Simulation summary

formula & symmetry & theory & result \\
\hline
TaAu$_2$ & Immm, orthorhombic & PBEsol & logarithmic mean energy of the phonons that couple 10.9 meV; product of λ and the phonons' mean square energy 55 meV² \\
TiTaRu$_2$ & Fm$\bar{3}$m, cubic & r²SCAN & logarithmic mean energy of the phonons that couple 17.0 meV; London penetration depth without defects in r2SCAN 53 nm; coherence length without defects in r2SCAN 51 nm; spread of the superconducting gap over the Fermi surface in r2SCAN 58 %; product of λ and the phonons' mean square energy in r2SCAN 267 meV² \\
ZrBeB & I4$_1$md, tetragonal & PBEsol & logarithmic mean energy of the phonons that couple 35.2 meV; London penetration depth without defects 51 nm; coherence length without defects 285 nm; spread of the superconducting gap over the Fermi surface 22 %; product of λ and the phonons' mean square energy 992 meV² \\
Ti$_2$RhB$_2$ & Cmmm, orthorhombic & PBEsol & logarithmic mean energy of the phonons that couple 24.1 meV; London penetration depth without defects 49 nm; coherence length without defects 575 nm; spread of the superconducting gap over the Fermi surface 92 %; product of λ and the phonons' mean square energy 559 meV² \\
CsCl-type LuPd & - & PBEsol & logarithmic mean energy of the phonons that couple 9.2 meV; product of λ and the phonons' mean square energy 31 meV² \\
TiIrSi & Pnma & r²SCAN & logarithmic mean energy of the phonons that couple 17.7 meV; London penetration depth without defects in r2SCAN 107 nm; coherence length without defects in r2SCAN 17 nm; spread of the superconducting gap over the Fermi surface in r2SCAN 25 %; product of λ and the phonons' mean square energy in r2SCAN 434 meV² \\
CrB-type ThPt & - & PBEsol & logarithmic mean energy of the phonons that couple 7.7 meV; product of λ and the phonons' mean square energy 31 meV² \\
Pd$_6$SiAs$_2$ & P$\bar{6}$2m, hexagonal & PBEsol & logarithmic mean energy of the phonons that couple 10.5 meV; London penetration depth without defects 59 nm; coherence length without defects 821 nm; product of λ and the phonons' mean square energy 100 meV² \\
LiGe$_2$P$_2$ & R$\bar{3}$m, rhombohedral & PBEsol & logarithmic mean energy of the phonons that couple 10.2 meV; London penetration depth without defects 68 nm; coherence length without defects 424 nm; spread of the superconducting gap over the Fermi surface 45 %; product of λ and the phonons' mean square energy 171 meV² \\
LaSi$_2$ (lanthanum disilicide) & P6/mmm, hexagonal & PBEsol & logarithmic mean energy of the phonons that couple 17.5 meV; London penetration depth without defects 45 nm; coherence length without defects 40 nm; spread of the superconducting gap over the Fermi surface 21 %; product of λ and the phonons' mean square energy 580 meV² \\
Au$_2$TlBi & P$\bar{6}$m2, hexagonal & PBEsol & logarithmic mean energy of the phonons that couple 5.5 meV; London penetration depth without defects 37 nm; coherence length without defects 1267 nm; product of λ and the phonons' mean square energy 28 meV² \\
Li2IrIn & F-43m & PBEsol & logarithmic mean energy of the phonons that couple 11.5 meV; product of λ and the phonons' mean square energy 120 meV² \\
TiCu$_2$Zn & Fm$\bar{3}$m, cubic & PBEsol & logarithmic mean energy of the phonons that couple 14.7 meV; product of λ and the phonons' mean square energy 88 meV²; thermodynamic critical field at 0 K 0 mT \\
NaSn$_2$ & P6/mmm, hexagonal & PBEsol & logarithmic mean energy of the phonons that couple 8.3 meV; London penetration depth without defects 43 nm; coherence length without defects 341 nm; spread of the superconducting gap over the Fermi surface 35 %; product of λ and the phonons' mean square energy 71 meV²; thermodynamic critical field at 0 K 17 mT \\
NaCl-type lanthanum monoxide & - & PBEsol & logarithmic mean energy of the phonons that couple 20.6 meV; London penetration depth without defects 37 nm; coherence length without defects 234 nm; spread of the superconducting gap over the Fermi surface 21 %; product of λ and the phonons' mean square energy 363 meV² \\
YPdSi$_3$ & I4mm, tetragonal & PBEsol & logarithmic mean energy of the phonons that couple 15.4 meV; London penetration depth without defects 50 nm; coherence length without defects 138 nm; spread of the superconducting gap over the Fermi surface 54 %; product of λ and the phonons' mean square energy 338 meV² \\